| Compound | Symmetry | Case | Functional | Result |
|---|---|---|---|---|
| Cu1 Ga1 K2 Li2 Se4 | No. 72 | - | HSE06 | magnetic moment per atom 0.0 Bohr magnetons per atom |
| Ru4Pt2Ga7 | I4/mmm | (001) surface | RPBE | RPBE-calculated adsorption energy E_ads for CO -0.56 eV |
| BaLaAlTiO6 | P4mm | - | r²SCAN | calculated density 6.25 g/cm³; formation energy with respect to competing phases 31 meV/atom; cohesive energy 6.61 eV atom⁻¹ |
| O8 P2 Sr1 Zr1 | No. 2 | (011) surface | r²SCAN | surface energy γ 0.7 J/m^2 |
| Bi16 Hg1 O56 Zr15 | No. 1 | - | r²SCAN | calculated density 7.33 g/cm³; formation energy with respect to competing phases 47 meV/atom; cohesive energy 5.66 eV atom⁻¹ |
| TiPd3 | P63/mmc | - | r²SCAN | calculated density 10.32 g/cm³; formation energy with respect to competing phases 14 meV/atom; cohesive energy 4.89 eV atom⁻¹; electronic DOS g(E_F) 0.46 per eV per atom |
| Ho1 Pt1 | No. 62 | (001) surface | r²SCAN | workfunction 3.3 eV |
| Be1 P2 | No. 15 | - | r²SCAN | volume 16 A^3/atom |